First-principles data

compound & symmetry & theory & result \\
\hline
CrIr$_3$ & P6$_3$/mmc, no. 194 & DFT (r2SCAN) & maximum local magnetic moment 2.35 μB; magnetization 0.27 T; absolute value of the spin polarization at E$_F$ 31 %; magnetic energy difference ΔE = E$_{other}$ − E$_{FM}$ (lowest-energy other order) 13 meV per magnetic atom \\
Mg2SiSb2Te & I-4m2 & r2SCAN+rVV10 & E$_{form}$ -0.3 eV/atom \\